Computed values

LAK run on Sc6TeSe (space group Amm2) (remark: doubtful: it includes the strain energy of another functional's geometry) finished: energy relative to the composition-weighted average of Sc3Se and Sc3Te in their Cmcm forms = 6.622 meV per atom